Be17Ta2 (space group R-3m), neutral B in an interstitial position (B(i)), simulation box of 38 atoms / HISS / electronic DOS in a window of about ±0.4 eV centered on the Fermi energy 0.134 states/eV per atom
FePt2Ni2 (space group R3m) / EAM (force field) / G_VRH 52.31 GPa / E_VRH 143.3 GPa / elastic tensor component C11 282.0 GPa / elastic tensor component C12 156.3 GPa / elastic tensor component C13 125.9 GPa / elastic tensor component C33 278.1 GPa
Mn2Ir2Ni5 (space group C2/m) / MACE-MPA-0 (machine-learned potential) / θD from the mean sound velocity 410.9 K
BaAg2Sn2 (space group I4/mmm) / r²SCAN+SOC / electronic DOS in a window of about ±0.2 eV centered on the Fermi energy 0.353 states/eV per atom
MgZnTe2 (space group I-42d) / MS-PBEl (remark: doubtful: it includes the strain energy of another functional's geometry) / E_f -0.7 eV/atom
LuBiO4 (space group C2/c), (0 1 0) face, t_film = 16.4 Å / HSE06 / average distance from each atom to its closest neighbor 2.044 Å / film thickness (nucleus to nucleus) 15.83 Å / shortest interatomic distance 1.986 Å
YCu4P2 (space group P4_2/mnm), neutral P-on-Cu antisite defect (PCu), simulation box of 28 atoms / r²SCAN+SOC / electronic DOS in a window of about ±0.4 eV centered on the Fermi energy 0.239 states/eV per atom
SrAg2S2 (space group I4_1/amd) / PBEsol+D3 / theoretical largest spacing between adjacent energy levels near the Fermi level 2.058 eV / theoretical highest occupied to lowest unoccupied eigenvalue gap 2.058 eV
Nb2RhCo (space group P4/mmm), neutral Nb-on-Co antisite defect (NbCo), simulation box of 32 atoms / HSE06 / electronic DOS in a window of about ±0.4 eV centered on the Fermi energy 0.677 states/eV per atom
Pd5Pt3Te12 (space group Pm) / PBEsol / volume per atom 23 A^3/atom
Ba2Au (space group I4/mmm) / SOGGA / electronic DOS in a window of about ±0.4 eV centered on the Fermi energy 0.945 states/eV per atom
CoCu2Al4 (space group Cm) / MACE-MPA-0 (machine-learned potential) (remark: without LO-TO splitting) / highest optical phonon frequency at Γ 339 1/cm
BaTiH4 (space group R-3m), neutral Ba vacancy (VBa), simulation box of 42 atoms / PBEsol+DMFT (remark: doubtful: the cells may differ in a second way, such as a distortion that only some of them made, so their differences needn't come from the stated change) / highest long-lived on-site d-electron moment in the paramagnetic (PM) phase 0.078 μB / max. instantaneous d moment 1.633 μB
ordered MgS0.5Te0.5 (space group I-42d), (1 1 0) face, t_film = 8.6 Å / MS1 / E_vac − E_VBM 6.0 eV
CdSnPSb (space group P1), Pb dopant on a Sn site (PbSn), 1-in-10 replacement / PBEsol / ΔE_sub 0.6 eV
Zr4RuN2 (space group Cmcm), S substituting for N, 1 in 8 / r2SCAN / electronic DOS in a window of about ±0.4 eV centered on the Fermi energy 0.460 states/eV per atom